crystal & system & functional & remark & charge-state transition level (+/0) under the CBM [eV] & charge-state transition level (0/-) under the CBM [eV] & charge-state transition level (+/0) referenced to the VBM [eV] & charge-state transition level (0/-) referenced to the VBM [eV] \\
\hline
N_O in amorphous Ga-Zn oxide (Ga:Zn = 2:1) & at the oxygen site bound to gallium at 1.83 and 1.84 Å and to zinc at 2.02 Å before defect formation & HSE06 & a learned potential made the glass; not checked against measurements, and a related check on crystals missed; a single hole may be bound too weakly; one site in one model & 1.95 & 0.74 & 1.20 & 2.42 \\